* Ruddlesden-Popper ZrSr₂O₄, -1.6% uniaxial strain along [001]: PET-OMAD-S (machine-learned potential) energy relative to the unstrained structure 2.513 meV/atom, σ (uniaxial, tension positive) -3.341 GPa
* Sr2ZrRuO6 [I4/m], +4.5% biaxial strain in the (001) plane, other dimensions held: MACE-MPA-0 (machine-learned potential) energy relative to the unstrained structure 52.38 meV/atom, direction-averaged in-plane stress σ_ip (positive for tension) 12.61 GPa
* HgCdTe₂ [Pmc2₁], +2.4% uniaxial strain along [100]: AM05 energy relative to the unstrained structure 2.365 meV/atom, σ (uniaxial, tension positive) 0.893 GPa
* AlGaNP [Pmm2], +1.5% uniaxial strain along [100]: PET-OMAD-S (machine-learned potential) energy relative to the unstrained structure 2.380 meV/atom, σ (uniaxial, tension positive) 3.302 GPa
* SbI₃, ultrathin sheet, +0.8% biaxial strain in its plane: PET-OMat-S (machine-learned potential) energy relative to the unstrained structure 0.393 meV/atom, mean normal membrane stress (tension positive) 0.121 N/m
* YLaO₃ [P3̄m1], +1% biaxial strain in the (10-10) plane, other dimensions held: r2SCAN meta-GGA energy relative to the unstrained structure 2.569 meV/atom, direction-averaged in-plane stress σ_ip (positive for tension) 2.673 GPa
* InGaN2 [P3m1], -1.5% uniaxial strain along [11-20], other dimensions held: PBEsol+D3(BJ) energy relative to the unstrained structure 2.855 meV/atom, σ (uniaxial, tension positive) -4.092 GPa
* CuAu-ordered InCuSe₂, +2% biaxial strain in the (001) plane: WC energy relative to the unstrained structure 3.363 meV/atom, direction-averaged in-plane stress σ_ip (positive for tension) 1.183 GPa
* TiHf₂GeSi₄ [Pm], -1.2% uniaxial strain along [010]: PET-OMat-S (machine-learned potential) energy relative to the unstrained structure 1.062 meV/atom, σ (uniaxial, tension positive) -1.634 GPa
* Cu2V2O7 [C2/m], +2.25% shear strain between [100] and [010]: PET-OMat-S (machine-learned potential) energy relative to the unstrained structure 0.192 meV/atom, shear stress σ_s 0.185 GPa
* wurtzite InAs, -4.5% biaxial strain in the (0001) plane: revPBE energy relative to the unstrained structure 44.35 meV/atom, direction-averaged in-plane stress σ_ip (positive for tension) -5.392 GPa
* In2Ga2P3As [R3m], +3% uniaxial strain along [0001], other dimensions held: MACE-MPA-0 (machine-learned potential) energy relative to the unstrained structure 8.115 meV/atom, σ (uniaxial, tension positive) 3.474 GPa
* Cd₇HgS₆Te₂ [P3m1], -1% biaxial strain in the (0001) plane: DFT (PBEsol) energy relative to the unstrained structure 1.771 meV/atom, direction-averaged in-plane stress σ_ip (positive for tension) -0.913 GPa
* BaSrHfTiO6 [Pmmm], +1.5% uniaxial strain along [001]: MACE-MPA-0 (machine-learned potential) energy relative to the unstrained structure 2.363 meV/atom, σ (uniaxial, tension positive) 3.698 GPa
* Pb4SnS5 [Immm], +4.5% shear strain between [100] and [001]: PET-OMAD-S (machine-learned potential) energy relative to the unstrained structure 10.18 meV/atom, shear stress σ_s 2.877 GPa
* ZnSiO₃ [R32], -1% biaxial strain in the (0001) plane: DFT (PBEsol) energy relative to the unstrained structure 3.187 meV/atom, direction-averaged in-plane stress σ_ip (positive for tension) -5.377 GPa